r2SCAN ΔSCF gives the metal atom (of those within 4 Å) whose 1s level changes most at interstitial H (charge +1) in amorphous phase of In-Ga-Zn-O with 10:1:1 cation stoichiometry (remark: not checked against measurements; a learned potential made the glass; without the cell's charged background, about 0.2 eV higher per unit of positive charge; some sites aren't minima in HSE06; some sites include a lasting rearrangement of the glass) a core-level In 3d binding-energy shift (relative to its element's mean in the defect-free film, mean over 22 sites where that is In) of 0.10 eV, a core-level In 3d binding-energy shift (relative to its element's mean in the defect-free film, lowest of 22 sites where that is In) of -0.34 eV, a core-level In 3d binding-energy shift (relative to its element's mean in the defect-free film, highest of 22 sites where that is In) of 0.57 eV, a core-level In 3d binding-energy shift (relative to its element's mean in the defect-free film, mean over the 8 sites where it's bonded to 5 O) of 0.19 eV and a core-level In 3d binding-energy shift (relative to its element's mean in the defect-free film, mean over the 13 sites where it's bonded to 6 O) of 0.03 eV. RPBE on r2SCAN geometries predicts that Sn on Ni's site in Ni3Si (space group Pm-3m) (remark: not checked against measurements) has a solution energy (against bulk Sn and bulk Ni) of 1.81 eV. HSE06 on r2SCAN geometries predicts that an In atom (bonded to 6 O at 2.13 to 2.28 Å) (the lower in coupling of 2 such) in amorphous In-Zn oxide (In:Zn = 5:1) (defect-free, quenched sample 5) (remark: such values missed their lab check, which had only other elements; a learned potential made the glass) has a quadrupole coupling C_Q of ¹¹⁵In of 56 MHz. r2SCAN+rVV10 predicts that the InP(110) surface carrying 16.3 adsorbed oxygen atoms per nm², with no adsorbates beforehand (simulation cell with a 1.47 nm² cross-section parallel to the surface) (remark: a rebuilt layer, which a real surface needn't reach) has a mean Bader charge before the modification (surface P bonded to 4 O of the added atoms) of -0.82 e and a mean Bader charge after the modification (surface P bonded to 4 O of the added atoms) of 3.87 e. DD-PBE0 on HSE06 geometries predicts that a F interstitial defect next to a Ti-for-Zr substitution in monoclinic zirconium oxide (space group #14) (charge -2, spin 1/2, about C1 symmetry, nucleus: Zr with 7 O at 2.03 to 2.33 Å, 3.74 Å from the atom with the most spin) has a net spin on the atom (in its Voronoi cell) of 0.005 electrons. r2SCAN meta-GGA predicts that a Zn atom (bonded to 4 O; 3.41 Å from the defect) at an O vacancy holding one H (charge -1; as H on metal; the missing O was bonded to 2 Ga and 2 Zn; nearest metals Zn at 1.3 Å, Ga at 1.9 Å, Ga at 2.4 Å, Zn at 2.5 Å and Zn at 2.9 Å) in amorphous In-Ga-Zn oxide (In:Ga:Zn = 1:1:4) (remark: not checked against measurements; a learned potential made the glass; metals trap two of the electrons, and in HSE06 such forms are almost never as stable as charge +1; without the cell's charged background, about 0.2 eV higher per unit of positive charge; with the core hole its sign may differ) has an initial-state Zn 1s binding-energy shift (relative to its element's mean in the defect-free film) of 0.31 eV and an initial-state Zn 1s binding-energy shift (relative to the same atom without the defect) of 0.18 eV. CCSD(T)//ωB97X-D3(BJ) predicts that gaseous CuCp(N2) (name: (cyclopentadienyl)(dinitrogen)copper) (remark: not checked against measurements; a structure keeps a stray imaginary mode) has an adiabatic ionization energy of 7.68 eV. PBEsol on r2SCAN+rVV10 geometries predicts that a free-standing Hf0.5Zr0.5O2 slab (parent phase: tetragonal P42/nmc, orientation: (101), cation layers: 6) (indexed on a 3.6 × 3.6 × 5.2 Å cell, Hf and Zr in alternate planes, with 2 H2O taken up on each face, doped with 2 Gd for Hf and 1 O vacancy per 45 Å² cell, dopants in the outermost cation layer at the face with the higher vacuum level before doping) (remark: not checked against measurements) has a solution energy (taking up bixbyite Gd2O3 and giving off monoclinic HfO2) of -0.634 eV per Gd.